At the DFT-r2SCAN level, BaCuIrO₆ [No. 5] shows an electron density of states mass of 6.0 m_e, an effective density of conduction states at 300 K of 3.7e+20 per cm³, a distance to the next conduction band of its spin of 0.10 eV, a hole mass of 20 m_e, a hole density of states mass of 16 m_e and an effective density of valence states at 300 K of 1.6e+21 per cm³.
According to DFT-r2SCAN, AgCuAl2S4 [I-42m] has an electron density of states mass of 0.26 m_e, an effective density of conduction states at 300 K of 3.3e+18 per cm³, a distance to the next conduction band of 0.84 eV, a hole mass of 1.4 m_e, a hole density of states mass of 2.5 m_e and an effective density of valence states at 300 K of 9.6e+19 per cm³.
At the r2SCAN+rVV10 level, RbCu₂Br₃ [No. 63] shows an electron density of states mass of 0.33 m_e, an effective density of conduction states at 300 K of 4.7e+18 per cm³, a distance to the next conduction band of 1.28 eV, a hole mass of 14 m_e, a hole density of states mass of 11 m_e and an effective density of valence states at 300 K of 9.2e+20 per cm³.
According to r2SCAN+U+rVV10, RbMoBr6 [C2/c] has an electron density of states mass of 0.48 m_e, an effective density of conduction states at 300 K of 8.4e+18 per cm³, a distance to the next conduction band of its spin of 0.00 eV, a distance to the conduction bottom of the other spin of 1.57 eV, a hole mass of 1.2 m_e and a hole density of states mass of 3.0 m_e.
According to r2SCAN+rVV10, NaLi₂IrCl₈ [No. 2] has an electron density of states mass of 7.2 m_e, an effective density of conduction states at 300 K of 4.8e+20 per cm³, a distance to the next conduction band of its spin of 0.13 eV, a hole mass of 6.2 m_e, a hole density of states mass of 8.2 m_e and an effective density of valence states at 300 K of 5.9e+20 per cm³.
At the r2SCAN+rVV10 level, K₂AgCeCl₈ [No. 2] shows an electron density of states mass of 15 m_e, an effective density of conduction states at 300 K of 1.5e+21 per cm³, a distance to the next conduction band of its spin of 0.08 eV, a hole density of states mass of 17 m_e, an effective density of valence states at 300 K of 1.8e+21 per cm³ and a distance to the next valence band of its spin of 0.34 eV.
According to DFT-r2SCAN, K₂BaBe₂F₈ [No. 166] has an electron density of states mass of 0.58 m_e, an effective density of conduction states at 300 K of 1.1e+19 per cm³, a distance to the next conduction band of 1.56 eV, a hole mass of 17 m_e, a hole density of states mass of 24 m_e and an effective density of valence states at 300 K of 3e+21 per cm³.
At the DFT-r2SCAN level, Am₅As₂O₁₀Cl [No. 12] shows an electron density of states mass of 12 m_e, an effective density of conduction states at 300 K of 1e+21 per cm³, a distance to the next conduction band of its spin of 0.00 eV, a hole mass of 21 m_e, a hole density of states mass of 12 m_e and an effective density of valence states at 300 K of 1e+21 per cm³.
According to r2SCAN+rVV10, SnO [I4/m] has an electron density of states mass of 4.0 m_e, an effective density of conduction states at 300 K of 2e+20 per cm³, a distance to the next conduction band of 0.52 eV, a hole mass of 0.89 m_e, a hole density of states mass of 1.5 m_e and an effective density of valence states at 300 K of 4.5e+19 per cm³.
At the DFT-r2SCAN level, Ge₃As₄ [No. 215] shows an electron density of states mass of 0.49 m_e, an effective density of conduction states at 300 K of 8.7e+18 per cm³, a distance to the next conduction band of 0.00 eV, a hole mass of 0.36 m_e, a hole density of states mass of 2.5 m_e and an effective density of valence states at 300 K of 9.7e+19 per cm³.
According to DFT-r2SCAN, Rb₃YSb₂O₆ [No. 164] has an electron density of states mass of 1.5 m_e, an effective density of conduction states at 300 K of 4.4e+19 per cm³, a distance to the next conduction band of 0.85 eV, a hole mass of 1.3 m_e, a hole density of states mass of 1.2 m_e and an effective density of valence states at 300 K of 3.3e+19 per cm³.
At the DFT-r2SCAN level, NaPaOS₂ [No. 63] shows an electron density of states mass of 10 m_e, an effective density of conduction states at 300 K of 7.9e+20 per cm³, a distance to the next conduction band of 0.00 eV, a hole mass of 0.76 m_e, a hole density of states mass of 1.4 m_e and an effective density of valence states at 300 K of 4.3e+19 per cm³.
According to DFT-r2SCAN, CaMg₂SbN [No. 123] has an electron density of states mass of 0.22 m_e, an effective density of conduction states at 300 K of 2.7e+18 per cm³, a distance to the next conduction band of 0.04 eV, a hole mass of 0.22 m_e, a hole density of states mass of 0.58 m_e and an effective density of valence states at 300 K of 1.1e+19 per cm³.
At the r2SCAN+rVV10 level, Rb₂HgZn₂Se₄ [No. 12] shows an electron density of states mass of 0.29 m_e, an effective density of conduction states at 300 K of 3.9e+18 per cm³, a distance to the next conduction band of 1.11 eV, a hole mass of 0.80 m_e, a hole density of states mass of 2.3 m_e and an effective density of valence states at 300 K of 8.8e+19 per cm³.
At the r2SCAN+rVV10 level, (NH₄)₄(HTeOF₃)(HTeSO₅F₃)(SO₄) [No. 1] shows an electron density of states mass of 6.7 m_e, an effective density of conduction states at 300 K of 4.3e+20 per cm³, a distance to the next conduction band of 0.48 eV, a hole mass of 30 m_e, a hole density of states mass of 16 m_e and an effective density of valence states at 300 K of 1.6e+21 per cm³.
According to r2SCAN+rVV10, Li₂ThSnBr₈ [No. 2] has an electron density of states mass of 6.9 m_e, an effective density of conduction states at 300 K of 4.6e+20 per cm³, a distance to the next conduction band of 0.08 eV, a hole mass of 1.6 m_e, a hole density of states mass of 2.7 m_e and an effective density of valence states at 300 K of 1.1e+20 per cm³.
At the r2SCAN+rVV10 level, C₂₄H₃₆N₂O₄S₂ [No. 2] shows an electron density of states mass of 6.1 m_e, an effective density of conduction states at 300 K of 3.7e+20 per cm³, a distance to the next conduction band of 0.07 eV, a hole mass of 26 m_e, a hole density of states mass of 11 m_e and an effective density of valence states at 300 K of 9.1e+20 per cm³.
At the DFT-r2SCAN level, La₂ZnTi₃O₁₀ [No. 119] shows an electron density of states mass of 1.2 m_e, an effective density of conduction states at 300 K of 3.4e+19 per cm³, a distance to the next conduction band of 0.20 eV, a hole mass of 2.5 m_e, a hole density of states mass of 4.4 m_e and an effective density of valence states at 300 K of 2.3e+20 per cm³.
At the DFT-r2SCAN level, ZnAl4O7 [C2/c] shows an electron density of states mass of 0.42 m_e, an effective density of conduction states at 300 K of 6.7e+18 per cm³, a distance to the next conduction band of 2.77 eV, a hole mass of 12 m_e, a hole density of states mass of 18 m_e and an effective density of valence states at 300 K of 2e+21 per cm³.
At the DFT-r2SCAN level, Na₅ClF₄ [No. 12] shows an electron density of states mass of 0.54 m_e, an effective density of conduction states at 300 K of 9.9e+18 per cm³, a distance to the next conduction band of 2.05 eV, a hole mass of 1.4 m_e, a hole density of states mass of 9.1 m_e and an effective density of valence states at 300 K of 6.9e+20 per cm³.
According to r2SCAN+rVV10, Na₃Ca₂NbSe₆ [No. 12] has an electron density of states mass of 1.8 m_e, an effective density of conduction states at 300 K of 6.1e+19 per cm³, a distance to the next conduction band of 0.14 eV, a hole mass of 0.72 m_e, a hole density of states mass of 1.2 m_e and an effective density of valence states at 300 K of 3.3e+19 per cm³.
According to DFT-r2SCAN, Eu(SCN)2 [C2/c] has an electron density of states mass of 4.9 m_e, an effective density of conduction states at 300 K of 2.7e+20 per cm³, a distance to the next conduction band of its spin of 0.02 eV, a distance to the conduction bottom of the other spin of 0.25 eV, a hole density of states mass of 18 m_e and an effective density of valence states at 300 K of 1.9e+21 per cm³.
According to r2SCAN+rVV10, Ba₆Rh₂AsBr₃ [No. 12] has an electron density of states mass of 2.1 m_e, an effective density of conduction states at 300 K of 7.6e+19 per cm³, a distance to the next conduction band of 0.42 eV, a hole mass of 3.1 m_e, a hole density of states mass of 4.4 m_e and an effective density of valence states at 300 K of 2.3e+20 per cm³.
According to DFT-r2SCAN, magnesiotaaffeite-2N'2S (Mg₃BeAl₈O₁₆) has an electron density of states mass of 0.41 m_e, an effective density of conduction states at 300 K of 6.5e+18 per cm³, a distance to the next conduction band of 0.38 eV, a hole mass of 6.3 m_e, a hole density of states mass of 11 m_e and an effective density of valence states at 300 K of 9.7e+20 per cm³.